Simulation summary

[hybrid DFT (HSE06)] a-O₀.₄₅₄₅Hf₀.₁₈₁₈Si₀.₁₈₁₈N₀.₁₈₁₈, substitutional Al impurity at the Hf site (Al_{Hf}) (remark: this method failed its lab check in oxides; a learned potential made the glass; the carrier often lies away from the defect): standard deviation of the (0/-1) trap level above E_V among sites = 0.21 eV
[hybrid DFT (HSE06)] a-O₀.₆₆₆₇Ge₀.₃₃₃₃, substitutional Re impurity at the Ge site (Re_{Ge}) (remark: this method failed its lab check; a learned potential made the glass): standard deviation of the (+2/+1) trap level above E_V among sites = 0.26 eV, standard deviation of the (+1/0) trap level above E_V among sites = 0.26 eV, standard deviation of the (0/-1) trap level above E_V among sites = 0.37 eV
[hybrid DFT (HSE06)] a-O₀.₆₆₆₇Hf₀.₃₃₃₃, substitutional Pt impurity at the Hf site (Pt_{Hf}) (remark: this method failed its lab check; a learned potential made the glass): standard deviation of the (-2/-4) trap level above E_V among sites = 0.41 eV
[hybrid DFT (HSE06)] a-O₀.₆₆₆₇Zr₀.₃₃₃₃, substitutional P impurity at the Zr site (P_{Zr}) (remark: this method failed its lab check; a learned potential made the glass): standard deviation of the (+1/0) trap level above E_V among sites = 0.26 eV, standard deviation of the (0/-1) trap level above E_V among sites = 0.22 eV, standard deviation of the (+1/-1) trap level above E_V among sites = 0.13 eV
[hybrid DFT (HSE06)] a-O₀.₆Ga₀.₄, substitutional In impurity at the Ga site (In_{Ga}) (remark: this method failed its lab check; a learned potential made the glass; often metastable): standard deviation of the (0/-2) trap level above E_V among sites = 0.27 eV
[hybrid DFT (HSE06)] amorphous Al3O3N, interstitial Cl (remark: this method failed its lab check in oxides; a learned potential made the glass): standard deviation of the (+1/0) trap level above E_V among sites = 0.81 eV, standard deviation of the (0/-1) trap level above E_V among sites = 0.45 eV
[hybrid DFT (HSE06)] a-O₀.₆Zn₀.₂Sn₀.₂, substitutional Y impurity at the Sn site (Y_{Sn}) (remark: this method failed its lab check; a learned potential made the glass): standard deviation of the (0/-1) trap level above E_V among sites = 0.13 eV
[hybrid DFT (HSE06)] a-O₀.₆₆₆₇Hf₀.₁₆₆₇Si₀.₁₆₆₇, substitutional Zr impurity at the Si site (Zr_{Si}) (remark: this method failed its lab check; a learned potential made the glass): standard deviation of the (+1/0) trap level above E_V among sites = 0.32 eV
[hybrid DFT (HSE06)] a-O₀.₆La₀.₄, substitutional Ti impurity at the La site (Ti_{La}) (remark: this method failed its lab check; a learned potential made the glass): standard deviation of the (+1/0) trap level above E_V among sites = 0.30 eV, standard deviation of the (0/-1) trap level above E_V among sites = 0.30 eV
[hybrid DFT (HSE06)] amorphous Y2O3, Y vacancy (remark: this method failed its lab check; a learned potential made the glass): standard deviation of the (-1/-2) trap level above E_V among sites = 0.35 eV, standard deviation of the (-2/-3) trap level above E_V among sites = 0.28 eV, standard deviation of the (-1/-3) trap level above E_V among sites = 0.29 eV
[hybrid DFT (HSE06)] a-O₀.₆₂₅Al₀.₂₅Hf₀.₁₂₅, substitutional Sn impurity at the Hf site (Sn_{Hf}) (remark: this method failed its lab check; a learned potential made the glass; the carrier often lies away from the defect): standard deviation of the (+1/0) trap level above E_V among sites = 0.23 eV
[hybrid DFT (HSE06)] a-O₀.₇₅W₀.₂₅, substitutional Nb impurity at the W site (Nb_{W}) (remark: this method failed its lab check; a learned potential made the glass): standard deviation of the (0/-1) trap level above E_V among sites = 0.30 eV